At the r2SCAN+rVV10 level, Mn3N (space group P6322, #182) shows a bulk modulus B of 98 GPa.
At the r2SCAN level, CuTi4N2 (space group R-3m, #166) (remark: the magnetic order is undecided) shows a magnetic moment of 0.1 μB per atom.